At the DD-RSH-CAM level, a Rh-for-Al substitution (Rh_Al) in luzonite Ga3AlAs4 (an ordered alloy) shows a distance from the Rh atom to its nearest neighbour, As (charge -1) of 2.44 Å, a displacement of the Rh atom from the lattice site (charge -1) of 0.01 Å, a distance from the Rh atom to its nearest neighbour, As (charge -2) of 2.40 Å and a displacement of the Rh atom from the lattice site (charge -2) of 0.24 Å.